Simulation summary

## BaHgCu2P2 (P-3m1, trigonal)
r2SCAN results
volume per atom: 19.7 Å3/atom

## Zn2SiO4-II
TPSS results
m_e*: 0.33 mₑ

## ordered Ba0.5Sr0.5TiO3 (R3m, rhombohedral)
rigid-ion Morse (force field) results
remark: doubtful
volume per atom: 12.5 Å3/atom

## La2YIn3S6 (C2/m, monoclinic), under biaxial strain of +2.25% in the (010) plane
WC results
harmonic average of the effective mass of holes over crystal directions: 0.362 mₑ